Relaxed structures from a DFT study of interstitial H in amorphous In-Mg oxide (In:Mg = 5:1)

They can include metastable forms and reference structures, such as a clean host or a free molecule. Learned potentials proposed many of the starting structures, and made any amorphous part.

A periodic cell (HIn50Mg10O85, charge +1), relaxed in r2SCAN:
146
Lattice="12.3236 0 0 0 12.3236 0 0 0 12.3236" pbc="T T T"
O 4.324 5.532 0.051
O 6.416 7.424 0.214
O 8.915 1.721 0.37
O 11.305 6.483 0.376
In 1.107 6.597 0.398
In 6.355 5.296 0.534
O 9.46 8.768 0.564
O 10.89 11.493 0.6
O 3.093 2.772 0.765
O 12.016 3.284 1.136
In 11.717 1.004 1.288
O 4.138 0.344 1.472
O 6.388 3.338 1.47
In 12.068 9.713 1.519
O 1.905 10.325 1.541
Mg 6.055 11.86 1.61
O 4.043 7.773 1.706
O 9.126 5.059 1.765
O 1.73 5.356 1.938
O 8.416 11.67 1.919
O 0.728 7.86 2.044
In 10.027 7.118 2.097
Mg 6.04 7.944 2.247
O 6.3 10.012 2.233
In 1.667 3.249 2.313
O 1.207 1.152 2.387
In 4.755 2.258 2.431
In 3.777 5.76 2.387
In 8.54 9.709 2.499
O 5.948 5.856 2.559
In 8.576 1.228 2.81
In 10.815 3.877 2.841
In 2.595 11.946 2.766
O 8.104 7.662 2.869
In 2.564 8.685 2.867
O 11.945 11.295 2.94
O 6.437 0.998 3.006
O 10.713 1.505 3.034
O 10.6 9.03 3.035
H 11.016 11.067 3.096
O 3.592 3.833 3.256
In 7.434 4.575 3.308
O 11.012 5.94 3.531
Mg 0.759 6.114 3.627
O 8.967 3.207 3.727
O 0.372 3.814 3.911
O 3.614 10.415 3.919
O 2.862 6.774 4.159
O 5.737 8.225 4.254
In 5.746 10.327 4.256
In 11.974 0.403 4.445
O 1.187 8.954 4.481
O 4.181 1.573 4.619
O 7.948 9.899 4.564
O 6.152 3.565 4.737
O 1.649 12.183 4.851
O 8.472 0.746 4.964
In 7.802 7.808 5.025
O 8.212 5.654 5.078
In 11.481 9.215 5.06
In 6.303 1.448 5.218
Mg 4.062 3.668 5.19
O 10.833 11.139 5.426
In 4.53 7.124 5.472
In 10.405 6 5.619
In 9.542 2.469 5.666
O 0.322 6.105 5.694
In 2.283 10.29 5.721
O 6.127 11.687 5.813
O 11.545 1.7 5.971
In 0.487 3.961 6.038
O 9.919 7.971 5.988
In 8.747 11.139 6.001
In 2.76 1.153 6.154
Mg 1.614 7.486 6.211
O 10.681 4.106 6.328
O 4.644 5.234 6.323
O 2.412 3.217 6.356
In 6.807 4.769 6.454
O 3.429 8.638 6.475
O 6.495 7.187 6.638
O 7.751 2.695 6.779
O 0.541 9.144 6.84
O 3.157 11.613 7.16
O 5.032 1.697 7.368
O 8.181 9.62 7.525
In 5.204 11.898 7.707
O 9.499 12.126 7.675
In 11.492 0.697 7.815
O 1.361 1.205 7.934
O 2.501 6.711 7.958
O 9.464 5.801 8.138
Mg 9.345 7.947 8.108
In 6.426 8.594 8.159
In 8.185 1.301 8.298
O 0.42 4.187 8.333
Mg 4.365 5.685 8.302
Mg 10.703 4.207 8.425
Mg 2.047 2.99 8.53
O 6.32 4.717 8.52
O 10.251 2.232 8.603
In 3.389 8.591 8.64
O 5.057 10.011 8.689
In 12.291 9.33 8.777
O 6.921 12.046 8.907
O 12.256 11.482 9.003
In 5.436 2.831 9.082
Mg 8.8 10.768 9.146
In 2.144 11.971 9.148
O 3.628 4.101 9.162
In 1.17 5.905 9.264
O 7.684 7.657 9.42
O 10.251 9.244 9.436
O 4.786 7.299 9.507
O 1.986 9.823 9.454
In 7.953 5.574 9.566
O 12.141 7.366 9.569
O 4.084 0.128 9.971
O 7.697 2.375 9.983
O 9.685 12.164 10.409
O 2.04 2.42 10.546
O 10.724 3.952 10.648
In 5.718 11.149 10.617
In 9.805 1.986 10.71
O 7.684 10.259 10.911
O 9.253 6.661 11.026
In 11.764 11.593 11.033
O 5.026 2.588 11.118
O 1.413 5.075 11.2
In 10.888 8.001 11.155
In 3.384 4.018 11.311
O 1.694 11.92 11.338
In 0.309 3.264 11.38
O 11.726 1.383 11.487
O 7.671 4.545 11.458
O 2.34 7.772 11.518
In 7.922 8.292 11.456
O 4.39 9.798 11.577
In 4.432 7.662 11.738
O 12.314 9.529 11.695
In 2.258 9.894 11.728
In 3.289 1.039 11.8
In 6.941 2.28 11.991
O 6.566 0.141 12.131
In 9.755 4.996 12.135
In 8.697 11.757 12.199

A periodic cell (HIn50Mg10O85, charge +1), relaxed in HSE06:
146
Lattice="12.3236 0 0 0 12.3236 0 0 0 12.3236" pbc="T T T"
O 4.318 5.53 0.035
O 6.409 7.42 0.198
O 8.888 1.695 0.383
O 11.306 6.514 0.375
In 1.106 6.597 0.408
In 6.337 5.289 0.511
O 9.431 8.764 0.575
O 10.919 11.496 0.622
O 3.091 2.771 0.752
O 12.036 3.276 1.163
In 11.735 0.994 1.313
O 6.372 3.332 1.427
O 4.128 0.351 1.479
In 12.088 9.713 1.52
O 1.922 10.311 1.537
Mg 6.046 11.857 1.609
O 4.05 7.764 1.714
O 9.151 5.062 1.753
O 1.741 5.356 1.939
O 8.42 11.654 1.913
In 10.025 7.127 2.094
O 0.74 7.859 2.055
Mg 6.045 7.936 2.242
O 6.299 10.017 2.248
In 1.673 3.25 2.319
O 1.235 1.152 2.362
In 4.756 2.259 2.404
In 3.784 5.761 2.388
O 5.966 5.833 2.536
In 8.542 9.708 2.517
In 8.585 1.209 2.801
In 10.827 3.886 2.834
In 2.584 11.934 2.756
O 8.114 7.668 2.883
In 2.571 8.678 2.869
O 6.441 1.015 2.982
O 10.715 1.472 3.046
O 10.61 9.031 3.025
O 11.987 11.268 2.966
H 11.077 10.997 3.144
O 3.608 3.826 3.238
In 7.445 4.569 3.303
O 11.011 5.943 3.522
Mg 0.762 6.151 3.612
O 8.984 3.203 3.705
O 0.369 3.804 3.911
O 3.601 10.416 3.916
O 2.885 6.773 4.145
O 5.73 8.213 4.249
In 5.737 10.305 4.254
In 11.946 0.367 4.473
O 1.191 8.942 4.494
O 4.182 1.587 4.636
O 7.939 9.891 4.582
O 6.175 3.549 4.736
O 1.636 12.189 4.859
O 8.447 0.745 4.956
In 7.793 7.801 5.024
O 8.194 5.647 5.083
In 11.482 9.186 5.061
In 6.295 1.428 5.18
Mg 4.068 3.657 5.179
O 10.802 11.093 5.391
In 4.524 7.13 5.478
In 10.401 5.986 5.596
In 9.537 2.463 5.65
O 0.326 6.125 5.672
In 2.282 10.294 5.713
O 6.088 11.684 5.786
O 11.49 1.648 5.989
In 0.504 4.008 6.026
O 9.92 7.944 5.978
In 8.754 11.138 6.004
In 2.747 1.155 6.149
Mg 1.602 7.506 6.225
O 2.398 3.212 6.343
O 10.697 4.102 6.305
O 4.656 5.236 6.309
In 6.803 4.741 6.447
O 3.416 8.637 6.474
O 6.482 7.222 6.633
O 7.788 2.702 6.795
O 0.526 9.161 6.841
O 3.156 11.623 7.152
O 5.045 1.695 7.384
O 8.202 9.63 7.532
In 5.207 11.903 7.689
O 9.491 12.144 7.674
In 11.487 0.714 7.853
O 1.365 1.203 7.946
O 2.484 6.721 7.966
Mg 9.352 7.942 8.121
In 6.449 8.619 8.147
O 9.464 5.788 8.157
In 8.186 1.313 8.315
O 0.416 4.213 8.316
Mg 4.352 5.691 8.296
Mg 10.7 4.197 8.414
Mg 2.023 2.996 8.537
O 6.323 4.707 8.506
O 10.267 2.231 8.645
In 3.398 8.596 8.632
O 5.066 10.013 8.661
In 12.298 9.345 8.778
O 6.906 12.062 8.899
O 12.256 11.493 9.024
In 5.403 2.849 9.068
In 2.148 11.967 9.147
O 3.612 4.107 9.158
Mg 8.818 10.773 9.151
In 1.156 5.913 9.269
O 7.668 7.66 9.419
O 10.266 9.244 9.428
O 1.994 9.825 9.443
O 4.761 7.299 9.51
In 7.941 5.588 9.554
O 12.163 7.393 9.583
O 4.065 0.12 9.999
O 7.739 2.359 10.018
O 9.699 12.156 10.435
O 2.02 2.439 10.558
In 5.714 11.151 10.607
In 9.81 1.984 10.744
O 10.727 3.946 10.694
O 7.68 10.26 10.907
O 9.267 6.699 11.006
O 5.03 2.605 11.091
In 11.773 11.606 11.054
O 1.403 5.082 11.199
In 10.895 8.022 11.152
In 3.375 4.019 11.306
O 1.695 11.914 11.338
In 0.302 3.272 11.414
O 7.674 4.594 11.44
O 11.725 1.39 11.523
In 7.916 8.297 11.457
O 4.388 9.79 11.548
O 2.339 7.785 11.562
In 4.426 7.662 11.735
O 12.309 9.539 11.706
In 2.265 9.896 11.723
In 3.263 1.043 11.8
In 6.927 2.253 11.98
O 6.554 0.125 12.129
In 9.741 5.043 12.117
In 8.689 11.754 12.201

A periodic cell (HIn50Mg10O85, charge +1), relaxed in r2SCAN:
146
Lattice="12.3236 0 0 0 12.3236 0 0 0 12.3236" pbc="T T T"
O 4.338 5.57 0.025
O 6.447 7.452 0.192
O 8.875 1.714 0.426
O 11.289 6.543 0.434
In 1.121 6.604 0.432
H 9.936 9.81 0.42
In 6.351 5.308 0.513
O 9.397 8.982 0.508
O 10.728 11.347 0.593
O 3.333 2.871 0.789
O 12.012 3.36 1.161
In 11.772 0.829 1.323
O 6.433 3.37 1.495
O 2.049 10.173 1.471
O 4.087 0.29 1.574
Mg 6 11.86 1.634
O 1.494 1.226 1.682
O 4.072 7.743 1.704
In 12.197 9.742 1.691
O 9.163 5.073 1.812
O 1.779 5.356 1.944
O 8.329 11.673 1.904
O 0.75 7.799 2.129
In 10.09 7.079 2.204
Mg 6.067 7.951 2.22
In 1.71 3.268 2.252
O 6.281 10.01 2.258
In 4.752 2.25 2.438
In 3.822 5.743 2.4
O 5.992 5.872 2.548
In 8.544 9.779 2.608
In 8.585 1.242 2.746
O 0.128 11.54 2.709
In 2.383 11.888 2.744
O 8.159 7.705 2.832
In 10.86 3.821 2.876
In 2.625 8.653 2.902
O 6.437 1.026 2.993
O 10.743 1.449 3.006
O 10.619 9.036 3.009
O 3.601 3.841 3.292
In 7.45 4.531 3.274
O 11.046 5.887 3.608
Mg 0.796 6.109 3.634
O 9.001 3.178 3.733
O 0.439 3.754 3.906
O 3.573 10.42 3.944
O 2.85 6.791 4.188
O 5.722 8.189 4.231
In 5.685 10.298 4.258
In 11.78 0.132 4.433
O 1.138 9.084 4.407
O 7.893 9.852 4.618
O 4.196 1.593 4.661
O 6.171 3.565 4.732
O 8.467 0.706 4.914
O 1.589 12.256 4.851
In 7.773 7.761 5.007
O 8.216 5.634 5.071
In 11.457 9.093 5.069
In 6.319 1.44 5.173
Mg 4.07 3.642 5.212
O 10.712 10.966 5.402
In 4.527 7.121 5.493
In 9.549 2.4 5.663
In 10.385 5.934 5.686
O 0.332 6.113 5.708
In 2.252 10.325 5.712
O 6.146 11.674 5.797
O 11.476 1.53 5.926
In 0.528 3.983 6.032
O 9.889 7.914 6.006
In 8.651 11.138 6.032
In 2.725 1.164 6.157
O 10.729 4.028 6.33
O 4.643 5.223 6.327
Mg 1.639 7.463 6.252
O 2.415 3.221 6.393
In 6.805 4.748 6.439
O 3.413 8.657 6.463
O 6.482 7.193 6.637
O 7.75 2.661 6.769
O 0.536 9.108 6.809
O 3.121 11.627 7.183
O 4.945 1.698 7.361
O 8.145 9.632 7.572
In 5.19 11.902 7.649
O 9.456 12.135 7.676
In 11.487 0.696 7.834
O 1.334 1.213 7.983
O 2.525 6.728 7.971
O 9.493 5.76 8.143
Mg 9.325 7.944 8.098
In 6.394 8.583 8.184
In 8.194 1.337 8.345
O 0.436 4.211 8.345
Mg 4.368 5.698 8.3
Mg 10.747 4.181 8.447
O 6.323 4.703 8.501
O 10.297 2.225 8.636
Mg 2.007 2.983 8.572
In 3.387 8.624 8.632
In 12.279 9.338 8.732
O 5.041 10.053 8.673
O 6.826 12.159 8.928
In 5.349 2.847 9.02
O 12.216 11.466 9.018
O 3.548 4.139 9.156
Mg 8.778 10.783 9.151
In 2.122 12.004 9.218
In 1.239 5.892 9.309
O 7.7 7.594 9.369
O 10.248 9.234 9.446
O 1.957 9.829 9.439
O 4.82 7.338 9.464
O 12.166 7.351 9.491
In 7.977 5.514 9.566
O 7.851 2.416 10.047
O 3.95 0.205 10.196
O 9.643 12.163 10.415
In 5.615 11.229 10.624
O 2.01 2.41 10.655
O 10.735 3.977 10.684
In 9.836 1.991 10.757
O 7.601 10.293 10.858
O 5.181 2.841 11.034
O 9.258 6.734 11.092
In 10.964 7.934 11.092
In 11.679 11.52 11.051
O 1.4 5.066 11.245
In 3.416 4.008 11.313
In 7.879 8.327 11.351
O 1.54 11.836 11.37
In 0.279 3.256 11.452
O 7.73 4.596 11.482
O 2.329 7.714 11.463
O 4.355 9.769 11.515
O 11.691 1.336 11.566
In 4.432 7.664 11.742
In 2.221 9.832 11.69
O 12.27 9.454 11.802
In 6.942 2.325 11.986
O 6.495 0.184 12.146
In 2.973 0.984 12.092
In 9.772 5.028 12.178
In 8.572 11.832 12.176

A periodic cell (HIn50Mg10O85, charge +1), relaxed in HSE06:
146
Lattice="12.3236 0 0 0 12.3236 0 0 0 12.3236" pbc="T T T"
O 4.333 5.571 0.006
O 6.441 7.453 0.175
O 8.851 1.69 0.44
In 1.119 6.601 0.441
O 11.289 6.568 0.438
H 9.925 9.814 0.43
In 6.334 5.303 0.486
O 9.359 9.014 0.527
O 10.762 11.348 0.614
O 3.321 2.858 0.774
O 12.048 3.366 1.187
In 11.793 0.807 1.35
O 6.424 3.369 1.453
O 2.049 10.169 1.476
O 4.078 0.294 1.578
Mg 5.989 11.856 1.631
O 1.498 1.225 1.72
O 4.08 7.74 1.709
In 12.195 9.743 1.684
O 9.181 5.072 1.798
O 1.791 5.361 1.948
O 8.347 11.654 1.902
O 0.76 7.806 2.13
In 10.093 7.074 2.212
Mg 6.071 7.942 2.217
In 1.714 3.274 2.265
O 6.284 10.015 2.273
In 4.754 2.252 2.404
In 3.831 5.748 2.403
O 6.007 5.852 2.521
In 8.546 9.773 2.625
In 8.598 1.226 2.729
O 0.148 11.516 2.739
In 2.385 11.879 2.75
O 8.172 7.706 2.846
In 10.874 3.82 2.871
In 2.625 8.647 2.898
O 6.442 1.041 2.956
O 10.746 1.423 3.009
O 10.63 9.021 3.005
O 3.62 3.833 3.268
In 7.459 4.522 3.258
O 11.048 5.878 3.603
Mg 0.803 6.144 3.626
O 9.015 3.172 3.713
O 0.437 3.74 3.913
O 3.564 10.408 3.942
O 2.885 6.784 4.166
O 5.724 8.177 4.228
In 5.678 10.275 4.256
In 11.784 0.118 4.444
O 1.155 9.018 4.45
O 7.891 9.846 4.633
O 4.199 1.596 4.666
O 6.194 3.543 4.72
O 8.444 0.703 4.905
O 1.593 12.248 4.868
In 7.767 7.755 5.009
In 6.314 1.415 5.117
O 8.198 5.627 5.074
In 11.46 9.082 5.068
Mg 4.072 3.631 5.196
O 10.701 10.944 5.373
In 4.524 7.127 5.496
In 9.539 2.393 5.649
In 10.381 5.92 5.663
O 0.338 6.128 5.692
In 2.254 10.323 5.71
O 6.109 11.673 5.769
O 11.423 1.481 5.941
In 0.543 4.025 6.022
O 9.897 7.889 5.996
In 8.669 11.135 6.033
In 2.73 1.165 6.164
O 10.737 4.023 6.31
O 4.656 5.222 6.307
Mg 1.621 7.497 6.254
O 2.401 3.214 6.376
In 6.8 4.715 6.423
O 3.408 8.655 6.463
O 6.468 7.228 6.633
O 7.774 2.656 6.784
O 0.522 9.14 6.819
O 3.118 11.627 7.182
O 4.891 1.695 7.378
O 8.16 9.64 7.578
In 5.187 11.908 7.626
O 9.441 12.143 7.685
In 11.485 0.702 7.857
O 1.335 1.208 7.997
O 2.51 6.741 7.975
Mg 9.332 7.939 8.105
O 9.492 5.746 8.167
In 6.409 8.598 8.181
O 0.431 4.23 8.328
Mg 4.353 5.709 8.286
In 8.195 1.345 8.367
Mg 10.743 4.168 8.438
O 6.322 4.687 8.477
Mg 1.982 2.986 8.577
In 3.395 8.633 8.625
O 5.052 10.058 8.65
O 10.314 2.219 8.672
In 12.293 9.351 8.741
O 6.78 12.208 8.927
In 5.296 2.865 8.996
O 12.214 11.475 9.037
O 3.526 4.152 9.152
Mg 8.818 10.771 9.157
In 2.125 12.003 9.223
In 1.23 5.893 9.303
O 7.693 7.598 9.37
O 10.267 9.228 9.431
O 1.97 9.834 9.439
In 7.956 5.526 9.546
O 4.807 7.345 9.453
O 12.194 7.372 9.505
O 7.897 2.394 10.086
O 3.924 0.196 10.236
O 9.659 12.149 10.445
In 5.609 11.234 10.609
O 1.993 2.427 10.668
O 10.738 3.97 10.73
In 9.852 1.985 10.791
O 7.6 10.296 10.841
O 5.198 2.874 11.003
O 9.272 6.781 11.088
In 10.98 7.947 11.085
In 11.689 11.531 11.071
O 1.396 5.078 11.239
In 3.41 4.005 11.31
In 7.875 8.338 11.352
O 1.537 11.831 11.38
In 0.277 3.268 11.484
O 7.73 4.647 11.456
O 2.329 7.731 11.511
O 4.354 9.766 11.494
O 11.695 1.343 11.608
In 4.426 7.669 11.746
In 2.228 9.837 11.697
O 12.264 9.462 11.804
In 6.931 2.301 11.972
O 6.489 0.168 12.143
In 2.951 0.98 12.098
In 9.754 5.073 12.158
In 8.562 11.824 12.18

A periodic cell (HIn50Mg10O85, charge +1), relaxed in r2SCAN:
146
Lattice="12.3236 0 0 0 12.3236 0 0 0 12.3236" pbc="T T T"
O 4.298 5.574 0.011
O 6.388 7.417 0.17
O 9.124 9.228 0.344
In 1.076 6.655 0.428
In 6.299 5.263 0.49
O 11.231 6.601 0.461
O 9.014 2.003 0.553
H 9.303 1.085 0.665
O 10.842 11.507 0.678
O 3.331 2.906 0.783
O 12.051 3.317 1.203
In 11.871 0.902 1.385
O 4.147 0.3 1.518
O 6.43 3.313 1.456
O 2.041 10.218 1.472
Mg 6.074 11.899 1.595
O 1.573 1.253 1.745
O 4.06 7.776 1.697
In 12.124 9.834 1.654
O 9.182 5.029 1.824
O 8.387 11.761 1.847
O 1.738 5.411 1.955
O 0.713 7.87 2.111
In 10.069 7.059 2.237
Mg 6.072 7.947 2.186
O 6.316 10.033 2.196
In 1.729 3.32 2.283
In 4.737 2.254 2.427
In 3.8 5.785 2.391
O 5.987 5.85 2.519
In 8.559 9.785 2.507
O 8.148 7.701 2.814
O 0.189 11.549 2.78
In 2.437 11.911 2.773
In 8.572 1.195 2.946
In 10.845 3.806 2.893
In 2.588 8.684 2.885
O 6.437 1.006 3.03
O 10.729 1.451 3.042
O 10.595 9.05 2.98
O 3.609 3.892 3.282
In 7.44 4.523 3.27
O 11.037 5.883 3.627
Mg 0.778 6.186 3.636
O 8.984 3.18 3.793
O 0.422 3.744 3.923
O 3.566 10.429 3.949
O 2.854 6.821 4.173
O 5.717 8.206 4.192
In 5.695 10.313 4.195
In 11.782 0.136 4.461
O 4.108 1.579 4.529
O 1.136 9.017 4.465
O 7.901 9.89 4.55
O 6.143 3.556 4.732
O 1.579 12.256 4.897
O 8.427 0.723 5.031
In 7.758 7.793 4.983
O 8.181 5.647 5.068
In 11.442 9.098 5.075
In 6.219 1.449 5.187
Mg 4.047 3.665 5.207
O 10.702 10.972 5.44
In 4.522 7.159 5.486
In 9.531 2.44 5.734
In 10.347 5.937 5.687
O 0.311 6.164 5.707
In 2.222 10.334 5.725
O 6.112 11.669 5.772
O 11.425 1.514 5.946
In 0.53 4.056 6.032
O 9.862 7.921 5.993
In 8.636 11.127 6.031
In 2.695 1.207 6.148
O 10.741 4.049 6.345
O 4.631 5.254 6.317
Mg 1.622 7.505 6.259
O 2.388 3.26 6.377
In 6.775 4.753 6.445
O 3.406 8.682 6.474
O 6.462 7.246 6.619
O 7.729 2.708 6.814
O 0.509 9.133 6.847
O 4.768 1.747 7.143
O 3.049 11.639 7.203
O 8.137 9.65 7.549
In 5.098 11.927 7.566
O 9.376 12.134 7.733
In 11.483 0.676 7.829
O 1.3 1.243 7.993
O 2.5 6.753 7.996
O 9.47 5.739 8.129
Mg 9.311 7.891 8.094
In 6.393 8.618 8.194
Mg 4.359 5.67 8.305
In 8.185 1.386 8.379
O 0.429 4.267 8.353
Mg 10.755 4.201 8.465
O 6.286 4.608 8.504
O 10.314 2.228 8.611
Mg 1.966 3.014 8.576
In 3.39 8.652 8.635
O 5.059 10.123 8.646
In 12.294 9.321 8.789
O 6.408 0.423 8.963
In 5.279 2.655 8.967
O 12.186 11.468 9.044
O 3.554 4.088 9.131
Mg 8.935 10.701 9.113
In 2.085 12.032 9.228
In 1.201 5.948 9.343
O 7.676 7.535 9.316
O 4.816 7.359 9.449
O 10.236 9.207 9.399
In 7.936 5.459 9.544
O 1.967 9.857 9.457
O 12.133 7.384 9.627
O 7.998 2.421 10.14
O 3.893 0.259 10.215
O 7.479 10.239 10.535
O 9.643 12.104 10.497
In 5.573 11.299 10.582
In 9.924 1.968 10.725
O 1.995 2.439 10.663
O 10.747 4.002 10.695
O 5.205 2.811 10.998
O 9.229 6.746 11.069
In 11.717 11.568 11.106
In 10.845 8.057 11.176
In 3.435 4 11.278
O 1.408 5.106 11.266
In 7.78 8.294 11.296
O 1.543 11.867 11.391
In 0.29 3.316 11.48
O 7.713 4.599 11.484
O 2.309 7.754 11.472
O 4.358 9.794 11.482
O 11.729 1.385 11.567
In 4.401 7.677 11.737
In 2.232 9.868 11.708
O 12.25 9.514 11.789
In 6.949 2.254 11.957
O 6.676 0.109 12.1
In 2.966 1.017 12.104
In 8.637 11.278 12.126
In 9.737 5.06 12.162

A periodic cell (HIn50Mg10O85, charge +1), relaxed in HSE06:
146
Lattice="12.3236 0 0 0 12.3236 0 0 0 12.3236" pbc="T T T"
O 6.381 7.413 0.153
In 1.081 6.644 0.442
O 9.067 9.261 0.372
In 6.29 5.253 0.461
O 11.239 6.62 0.465
O 8.993 1.971 0.569
H 9.287 1.06 0.685
O 10.878 11.501 0.7
O 3.311 2.892 0.77
O 12.07 3.313 1.225
In 11.876 0.892 1.412
O 6.414 3.306 1.408
O 4.129 0.303 1.515
O 2.043 10.215 1.472
Mg 6.054 11.89 1.595
O 4.068 7.765 1.698
In 12.129 9.836 1.658
O 1.567 1.252 1.778
O 9.197 5.032 1.811
O 8.399 11.757 1.853
O 1.745 5.41 1.971
O 0.732 7.873 2.114
In 10.073 7.056 2.24
Mg 6.081 7.933 2.178
O 6.312 10.037 2.213
In 1.726 3.322 2.303
In 4.726 2.255 2.391
In 3.808 5.788 2.396
O 6.004 5.823 2.491
In 8.556 9.784 2.518
O 8.162 7.703 2.829
O 0.206 11.53 2.809
In 2.429 11.903 2.772
In 10.856 3.807 2.887
In 2.598 8.684 2.878
O 6.432 1.021 2.992
In 8.57 1.182 2.953
O 10.602 9.037 2.969
O 10.721 1.422 3.055
O 3.626 3.889 3.262
In 7.448 4.518 3.265
O 11.047 5.878 3.619
Mg 0.79 6.26 3.624
O 8.996 3.179 3.775
O 0.406 3.687 3.934
O 3.554 10.421 3.943
O 2.887 6.828 4.155
O 5.718 8.188 4.183
In 5.685 10.282 4.195
In 11.785 0.128 4.473
O 4.09 1.583 4.512
O 1.141 8.982 4.482
O 7.897 9.888 4.564
O 6.17 3.521 4.734
O 1.575 12.249 4.919
O 8.373 0.737 5.041
In 7.754 7.793 4.986
In 6.175 1.409 5.128
O 8.165 5.645 5.074
In 11.443 9.096 5.068
Mg 4.052 3.654 5.195
O 10.682 10.955 5.4
In 4.523 7.166 5.493
In 9.525 2.444 5.721
In 10.349 5.928 5.665
O 0.329 6.176 5.684
In 2.223 10.332 5.72
O 6.054 11.66 5.743
O 11.367 1.466 5.967
In 0.547 4.09 6.015
O 9.876 7.901 5.981
In 8.651 11.131 6.034
In 2.693 1.207 6.149
O 10.758 4.053 6.328
O 4.653 5.255 6.295
Mg 1.609 7.528 6.272
O 2.379 3.253 6.359
In 6.779 4.713 6.435
O 3.395 8.68 6.475
O 6.448 7.296 6.614
O 0.5 9.161 6.844
O 7.815 2.772 6.872
O 4.77 1.754 7.128
O 3.055 11.646 7.199
O 8.159 9.659 7.549
In 5.1 11.938 7.557
O 9.362 12.15 7.743
In 11.484 0.693 7.863
O 1.306 1.239 8.005
O 2.492 6.76 8.003
Mg 9.324 7.892 8.102
O 9.479 5.737 8.158
In 6.415 8.639 8.195
O 0.428 4.282 8.339
Mg 4.355 5.672 8.293
In 8.191 1.403 8.398
Mg 10.754 4.191 8.457
O 6.28 4.61 8.486
Mg 1.949 3.017 8.582
In 3.401 8.656 8.628
O 5.072 10.13 8.626
O 10.334 2.225 8.664
In 12.305 9.342 8.783
O 6.394 0.452 8.945
In 5.263 2.671 8.944
O 3.546 4.087 9.124
Mg 8.951 10.702 9.119
O 12.187 11.48 9.064
In 2.09 12.026 9.228
In 1.195 5.945 9.339
O 7.677 7.547 9.321
O 4.808 7.366 9.439
O 10.258 9.209 9.39
O 1.978 9.857 9.448
In 7.917 5.48 9.518
O 12.165 7.407 9.614
O 3.882 0.241 10.235
O 8.014 2.385 10.184
O 7.472 10.239 10.526
O 9.654 12.092 10.531
In 5.562 11.287 10.573
O 1.98 2.451 10.673
O 10.751 3.998 10.741
In 9.933 1.968 10.765
O 5.212 2.821 10.969
O 9.251 6.801 11.079
In 11.721 11.575 11.127
In 10.881 8.056 11.155
In 3.434 3.989 11.271
O 1.401 5.112 11.26
In 7.782 8.304 11.305
O 7.717 4.659 11.447
O 1.545 11.858 11.39
In 0.289 3.321 11.508
O 2.308 7.762 11.516
O 4.349 9.782 11.464
O 11.73 1.387 11.604
In 4.396 7.673 11.738
In 2.233 9.866 11.71
O 12.243 9.518 11.795
In 6.925 2.213 11.95
O 6.654 0.084 12.101
In 2.946 1.01 12.103
In 9.721 5.101 12.146
In 8.617 11.275 12.131
O 4.298 5.566 12.313
